{"compound": "PbFCl-type YSF", "system": "(101) surface, terminated by S over F, from the bulk band edges", "method": "HSE06", "VBM depth below vacuum [eV]": 6.83}
{"compound": "ordered In₁.₅Ga₀.₅O₃", "space_group": "R-3, #148", "system": "(21-34) surface, terminated by InO over InO₂", "method": "r2SCAN", "Δz of surface O (positive away from the slab center) [Å]": 0.03, "Δz of surface In (positive away from the slab center) [Å]": -0.32}
{"compound": "Cu2CdGeTe2S2", "space_group": "C2", "system": "Cu vacancy, in the growth that favours it most", "method": "r²SCAN with HSE06 band edges", "formation energy with the Fermi level at midgap [eV]": 0.11}
{"compound": "strontium molybdenum oxide Sr₃MoO₆", "space_group": "P2₁/c, #14", "system": "point defect V_O, site 4e at 0.18 0.05 0.28, in the growth that favours it most", "method": "r²SCAN with HSE06 band edges", "remark": "further charges may be stable; From another starting structure this defect rearranged the whole cell, so a lower form exists, its energies are upper limits, and its levels may be wrong", "formation energy with the Fermi level at midgap [eV]": -1.36}
{"compound": "monoclinic Ta₆S", "system": "(20-1) surface, terminated by 2 Ta over 2 Ta and Ta", "method": "r2SCAN", "Δz of surface Ta (positive away from the slab center) [Å]": -0.25}
{"compound": "Cu₂MgSiTe₃S", "space_group": "Cm, #8", "system": "point defect V_Mg", "method": "r²SCAN+rVV10 with HSE06 band edges", "remark": "further charges may be stable", "double acceptor level (-1/-2) above Ev [eV]": 0.32, "double acceptor level (-1/-2) below Ec [eV]": 1.40}
{"compound": "K₂TeOF₄", "space_group": "Cmcm, #63", "system": "(001) surface, terminated by 2 F over K₂TeO, from the bulk band edges", "method": "HSE06", "VBM depth below vacuum [eV]": 7.97}
{"compound": "HfSiO4", "space_group": "I41/amd", "system": "N on O's site next to Y on Hf's site", "method": "HSE06", "μ_spin(q = 0) [μ_B]": 2, "μ_spin(q = -1) [μ_B]": 1, "μ_spin(q = -2) [μ_B]": 0}
{"compound": "Sb₂F₇", "space_group": "P2₁/m, #11", "system": "(011) surface, terminated by a half layer of F over a half layer of F and F, from the bulk band edges", "method": "HSE06", "E_vac − E_CBM [eV]": 3.91}
{"compound": "Ca3Al2As4", "space_group": "C2/c", "system": "interstitial As, in the growth that favours it most", "method": "r²SCAN with HSE06 band edges", "E_f(q = +1, EF = E_VBM) [eV]": 1.16, "E_f(q = 0, EF = E_VBM) [eV]": 1.43, "E_f(q = -1, EF = E_VBM) [eV]": 1.85}
{"compound": "Pd2ZrGa", "space_group": "Fm-3m", "system": "neutral Ga vacancy, Ga-rich", "method": "r2SCAN", "remark": "Another defect let the crystal relax to a form that is 8 meV per atom lower, so the crystal may be unstable, though in a metal so small a gain may come from the sampling of k-points", "unrelaxed defect formation energy [eV]": 2.34, "change in net magnetic moment [μ_B]": 0.0}
{"compound": "Zn₂GaO₂N", "space_group": "Cmc2₁, #36", "system": "point defect N_O", "method": "HSE06", "donor level (+1/0) above Ev [eV]": 0.15, "donor ionization energy (+1/0) [eV]": 2.48, "acceptor ionization energy (0/-1) [eV]": 1.04, "acceptor level (0/-1) below Ec [eV]": 1.60}
{"compound": "sodium rhenium chloride Na₂ReCl₆", "space_group": "R-3, #148", "method": "HSE06", "calculated bandgap in the monolayer limit [eV]": 3.22}
{"compound": "Bi₃SbTe₆", "space_group": "P2₁/m, #11", "system": "point defect V_Te, site 2e at 0.75 0.25 0.22, in the growth that favours it most", "method": "r²SCAN+rVV10 with HSE06 band edges", "remark": "further charges may be stable", "E_f(q = +2, EF = E_VBM) [eV]": -0.22, "E_f(q = +1, EF = E_VBM) [eV]": 0.70, "E_f(q = 0, EF = E_VBM) [eV]": 1.06}
{"compound": "Ba-Ag-Au-Bi compound BaAgAuBi₂", "space_group": "P2₁/m, #11", "system": "(010) surface, terminated by BaAgAuBi₂ over BaAgAuBi₂", "method": "r²SCAN+rVV10", "directionally averaged tensile surface stress [N/m]": 1.4}
{"compound": "C15 SrIr₂", "system": "(100) surface, terminated by Sr over 2 Ir", "method": "r2SCAN", "vacuum work function [eV]": 2.44}
{"compound": "wolframite InTaO4", "space_group": "P2/c", "system": "N on O's site, site 4g at 0.29 0.4 0.06", "method": "r²SCAN with HSE06 band edges", "zero-phonon line for electron capture in charge state 0 [eV]": 3.05, "Franck–Condon shift for electron capture at charge 0 [eV]": 1.09, "mean phonon energy Eph for capture of an electron by the 0 charge state [meV]": 56, "lower bound on the Huang–Rhys factor S for electron capture in charge state 0": 19.7, "classical NMP barrier (e⁻ capture, initial charge state 0) [eV]": 0.87, "Eem (radiative e⁻ capture, initial charge 0) [eV]": 1.95}
{"compound": "Ge₂Te₂S", "space_group": "Cmc2₁, #36", "system": "(150) surface, terminated by Ge₂TeS over 2 Te", "method": "r²SCAN+rVV10", "Δz of surface S (positive away from the slab center) [Å]": -0.10, "Δz of surface Te (positive away from the slab center) [Å]": 0.33}
{"compound": "strontium lanthanum indium oxide SrLaInO₄", "space_group": "Pca2₁, #29", "system": "point defect V_Sr, in the growth that favours it most", "method": "r²SCAN with HSE06 band edges", "formation energy with the Fermi level at midgap [eV]": 1.54}
{"compound": "BaMo₀.₂₅W₀.₇₅O₄", "space_group": "I4₁/a, #88", "system": "statistically disordered mixed crystal", "method": "r2SCAN", "E_f [eV/atom]": -2.85}
{"compound": "strontium bismuth oxide SrBi₂O₆", "space_group": "P6₃/mcm, #193", "system": "(0001) surface, terminated by a half layer of Sr over 3 O, from the bulk band edges", "method": "HSE06", "VBM depth below vacuum [eV]": 6.27}
{"compound": "wurtzite AlN", "system": "Be_Al-Ca_Al", "method": "HSE06", "complex binding energy for Fermi level in the middle of the gap (> 0 is attractive) [eV]": -0.42, "complex binding energy for Fermi level at the conduction band minimum (> 0 is attractive) [eV]": -0.42, "complex binding energy for neutral pair from neutral constituents (> 0 is attractive) [eV]": 0.73}
{"compound": "La₂Cu₀.₇₅Pd₀.₂₅O₄", "space_group": "I4/mmm, #139", "system": "statistically disordered mixed crystal", "method": "r2SCAN", "ΔH_mix [meV/atom]": -3.1, "regular solution parameter Ω [eV per shared site]": -0.114, "net spin magnetic moment per atom [Bohr magnetons per atom]": 0.00, "ρ_calc [g/cc]": 6.81, "volume expansion relative to Vegard's rule [%]": 0.0}
{"compound": "Mg5TeSe4", "space_group": "I-4m2", "system": "(001) surface, ending in half a plane of Te over Mg, from the bulk band edges", "method": "r²SCAN+rVV10", "E_vac − E_CBM [eV]": 4.72}
{"compound": "BaSiO3", "space_group": "P212121", "system": "K on Ba's site", "method": "DD-RSH-CAM", "remark": "further charges may be stable", "donor level (+1/0) above Ev [eV]": 1.80, "donor ionization energy (+1/0) [eV]": 6.81, "acceptor ionization energy (0/-1) [eV]": 2.29, "acceptor level (0/-1) below Ec [eV]": 6.32}
{"compound": "samarium platinum silicide SmPt₂Si₂", "space_group": "P4/nmm, #129", "system": "(101) surface, terminated by a half layer of Sm over PtSi", "method": "r2SCAN", "directionally averaged tensile surface stress [N/m]": 1.4}
{"compound": "calcium tin arsenide CaSn₂As₂", "space_group": "R-3m, #166", "method": "r²SCAN+rVV10", "V/N [Å³/atom]": 25.9}
{"compound": "TiWO4", "space_group": "P2/m", "system": "(100) surface, ending in 2 O over O and TiW2 and, on the other side, ending in O over 2 O and Ti2W", "method": "r²SCAN+U", "average surface formation energy [J m-2]": 1.35, "isotropic part of the mean tensile surface stress [N/m]": 1.4}
{"compound": "Sn₀.₄₈₅Ti₀.₅₁₅Se₂", "space_group": "P-3m1, #164", "system": "statistically disordered mixed crystal", "method": "r²SCAN+rVV10", "ΔH_mix [meV/atom]": 50.0, "regular solution parameter Ω [eV per shared site]": 0.601, "ρ_calc [g/cc]": 5.43, "volume expansion relative to Vegard's rule [%]": 1.7}
{"compound": "yttrium cobalt nickel silicide YCoNiSi₂", "space_group": "I-4m2, #119", "system": "(103) surface, terminated by Co over Si", "method": "r2SCAN", "vacuum work function [eV]": 4.01}
{"compound": "strontium niobium oxide Sr₄Nb₂O₉", "space_group": "P6₃/m, #176", "system": "point defect Mn_Nb", "method": "r²SCAN with HSE06 band edges", "zero-phonon line for electron capture in charge state 0 [eV]": 3.64, "Franck–Condon shift for electron capture at charge 0 [eV]": 1.00, "mean phonon energy Eph for capture of an electron by the 0 charge state [meV]": 68, "lower bound on the Huang–Rhys factor S for electron capture in charge state 0": 14.7, "classical NMP barrier (e⁻ capture, initial charge state 0) [eV]": 1.75, "Eem (radiative e⁻ capture, initial charge 0) [eV]": 2.64}
{"compound": "Sr₂GeO₄", "space_group": "Fddd, #70", "system": "point defect Oᵢ", "method": "r²SCAN with HSE06 band edges", "number of unpaired spins in charge state +2": 0.00, "number of unpaired spins in charge state +1": 1, "number of unpaired spins in charge state 0": 0.00, "number of unpaired spins in charge state -1": 1, "number of unpaired spins in charge state -2": 0.00}